Calculated properties

Formula, Symmetry, System, Method, Remark, Result
"aqueous conversion of [Ru(C6H5O7)(H2O)3]⁻ (octahedral, singlet, ligand bound by 1 alcohol OH and 2 carboxyl O, protonated at coordinated alcohol O) to [Ru(C6H5O7)(H2O)4]⁻ (octahedral, singlet, ligand bound by 1 alcohol OH and 1 carboxyl O, protonated at coordinated alcohol O)", -, "balanced by liquid water; ligand, in any protonation state: citrate", LC-ωPBE-D3(BJ)/SMD//B3LYP-D4 with no outer waters, not checked against measurements, standard ΔG at 25 °C 33.9 kJ/mol
F-43m InAs containing 5.6×10²⁰ cm⁻³ of Hg_In defects (3.12% of In sites), -, "periodic array of neutral dopants, at the undoped r2SCAN+rVV10 lattice, no spin-orbit coupling", TASK on r2SCAN geometries, not checked against measurements, "energy of the VBM above the Fermi level for the undoped host at the same hole concentration, assuming rigid bands 0.188 eV; DOS at the Fermi level in the rigid-band approximation (undoped host, same hole density) 4.5e+21 per eV per cm³"
amorphous In-Zn oxide (In:Zn = 5:1), -, "O atom (bonded to 3 In; to 4 In without the defect; 3.72 Å from the defect) at interstitial H (charge -1; as a hydroxyl; nearest metals In at 2.4 Å, In at 2.7 Å, In at 2.8 Å, In at 2.8 Å and Zn at 3.2 Å)", r²SCAN, "not checked against measurements; a learned potential made the glass; it may ionize in a larger cell; metals trap two of the electrons, and in HSE06 such forms are almost never as stable as charge +1; includes a lasting rearrangement of the glass; without the cell's charged background, about 0.2 eV higher per unit of positive charge; with the core hole its sign may differ", "O 1s XPS binding energy shift (initial-state approximation) referenced to the mean of all O sites in the defect-free film -0.16 eV; ΔE_B(O 1s, initial state) with respect to the same site in the defect-free cell -0.34 eV"
TiN(001)/HfO2(010)/TiN(001) heterostructure with HfO2 in the monoclinic phase, -, "interstitial O (4.1 Å into the monoclinic HfO2(010) from the electrode's outer plane; nearest its centre are O at 0.0 Å, Hf at 1.9 Å and Hf at 2.0 Å) in a stack", PBEsol on r2SCAN geometries, "atoms' shifts narrowly missed their lab check; one small model of the interface; the stack has a lower, rebuilt form; includes a wider rearrangement of the stack; atoms move off their sites", "initial-state Hf 4f core-electron binding energy shift (ΔCEBE) induced by the defect on one atom lying 3.5 Å from its centre, the lower in value of 2 classes at that radius -0.56 eV; initial-state Hf 4f core-level shift (CLS) in binding energy due to the defect for a single atom at 3.5 Å from its centre (higher in value of 2 inequivalent sites there) -0.07 eV; initial-state O 1s core-electron binding energy shift (ΔCEBE) induced by the defect on one atom lying 3.7 Å from its centre, the lower in value of 2 classes at that radius -0.47 eV; initial-state O 1s core-level shift (CLS) in binding energy due to the defect for a single atom at 3.7 Å from its centre (higher in value of 2 inequivalent sites there) -0.13 eV"
amorphous GaZnO_x (Ga/Zn = 5/1), -, "Ga atom (bonded to 5 O at 1.87 to 2.03 Å), defect-free, quenched sample 4", r²SCAN, such values missed their lab check; a learned potential made the glass, quadrupole interaction constant C_Q of the ⁷¹Ga nucleus -21.2 MHz; electric field gradient asymmetry parameter 0.45
hafnium zirconate, "Pc, monoclinic", "Sc(Hf) defect, polar orthorhombic phase, Hf and Zr in alternate (001) planes, charge 0, spin 1/2, about C1 symmetry, nucleus: O with 2 Zr at 2.04 to 2.14 Å and 1 Hf at 2.15 Å, 2.77 Å from the atom with the most spin", HSE06, "a lower, rearranged state exists", net p-electron spin within the atom's projector augmented-wave sphere 0.021 electrons
2H-tungsten disulphide, "P6_3/mmc, hexagonal", "Ce(W) defect, with the pure elements as reservoirs", HSE06, a hybrid suits this metal reservoir poorly; not checked against measurements, energy of defect formation with the Fermi level at the gap centre -0.12 eV
substitutional yttrium on an ruthenium site in a-Ru70Ta30, -, mean over sites, r²SCAN, not checked against measurements; a learned potential made the glass; some hops differ from the host atom's; only 1 site gave a value; sites were chosen for an easy hop of the host's atom, attractive interaction energy with a neighbouring Ru vacancy (negative if repulsive) 2.12 eV